First-principles data

low-density amorphous InGaZnO4 (5.24 g/cm³), Zn atom (bonded to 3 O; to 4 O without the defect; 2.60 Å from the defect) at interstitial H (charge -1; as a hydroxyl; nearest metals Ga at 2.3 Å, Zn at 2.6 Å, Ga at 2.7 Å, Ga at 3.0 Å and In at 3.6 Å)
functional: r2SCAN
remark: such values missed their lab check; a learned potential made the glass; metals trap two of the electrons, and in HSE06 such forms are almost never as stable as charge +1
C_Q (e²qQ/h) of ⁶⁷Zn: 24.8 MHz
quadrupole asymmetry parameter η: 0.32

amorphous 2:1:2 indium-gallium-zinc oxide, Zn atom (bonded to 4 O; 3.91 Å from the defect) at an O vacancy holding one H (charge -1; as H on metal; the missing O was bonded to 3 In and 1 Ga; nearest metals Ga at 1.6 Å, In at 2.2 Å, In at 2.4 Å, In at 2.5 Å and Ga at 3.4 Å)
functional: LAK on r2SCAN geometries
remark: such values missed their lab check; a learned potential made the glass; it may ionize in a larger cell; metals trap two of the electrons, and in HSE06 such forms are almost never as stable as charge +1; includes a lasting rearrangement of the glass
C_Q (e²qQ/h) of ⁶⁷Zn: 19.5 MHz

amorphous In-Zn oxide (In:Zn = 1:3), Zn atom (bonded to 4 O; 3.93 Å from the defect) at an O vacancy holding one H (charge +1; as H on metal; the missing O was bonded to 3 In and 1 Zn; nearest metals Zn at 2.0 Å, In at 2.1 Å, In at 2.2 Å, In at 2.7 Å and Zn at 2.8 Å)
functional: HSE06 on r2SCAN geometries
remark: such values missed their lab check; a learned potential made the glass
C_Q (e²qQ/h) of ⁶⁷Zn: -25.4 MHz

amorphous 2:1:1 indium-gallium-zinc oxide, Zn atom (bonded to 4 O; 3.95 Å from the defect) at an O vacancy holding one H (charge -1; as H on metal; the missing O was bonded to 1 In, 1 Ga and 1 Zn; nearest metals In at 2.2 Å, In at 2.6 Å, Ga at 3.3 Å, Zn at 3.6 Å and Ga at 3.8 Å)
functional: r2SCAN
remark: such values missed their lab check; a learned potential made the glass; it may ionize in a larger cell; metals trap two of the electrons, and in HSE06 such forms are almost never as stable as charge +1; includes a lasting rearrangement of the glass
C_Q (e²qQ/h) of ⁶⁷Zn: 28.5 MHz
quadrupole asymmetry parameter η: 0.23